| Compound | Space group | Case | Theory | Result |
|---|---|---|---|---|
| Mo6RhPb | Pm-3 | - | r²SCAN | mass density 11.35 g cm⁻³; avg. NN distance r_NN 2.556 Å; average distance d_avg from Rh to the 12 nearest atoms 2.814 Å; average distance d_avg from Pb to the 12 nearest atoms 2.843 Å |
| Ba2AuSi | R3m | neutral vacancy on the Au sublattice, 28-atom simulation cell | HSEsol | mean density of states in a window of roughly ±0.4 eV centred on E_F 0.562 states/eV per atom |
| hexagonal-diamond Ge | P63/mmc | H substituting for Ge, 1 in 48 | LDA | ΔE_sub 1.76 eV |
| CaLaAsSe | R3m | neutral La-on-Ca antisite defect, 28-atom simulation cell | GGA-PBEsol | calculated maximum gap around the Fermi energy 0.497 eV; calculated energy separation between the highest filled and lowest empty states 0.000 eV |
| CaAs2 | P21/m | - | GGA-PBEsol | formation energy -0.76 eV atom⁻¹ |
| Na2Li2PbSb2 | - | (10-11) slab, approximately 8 Å thick, indexed in the unit cell of the ordered structure | WC | valence band maximum below the vacuum level 3.51 eV |
| Y3Pt12Sn | P4/mmm | neutral interstitial Sn, relative to the pure elements, supercell of 32 atoms | SevenNet-l3i5 (machine-learned potential) | defect formation enthalpy ΔH_f 2.45 eV |
| pyrite-type magnesium peroxide | - | Rh on the Mg site, 1/8 substitution | r²SCAN | ΔE_sub 5.72 eV |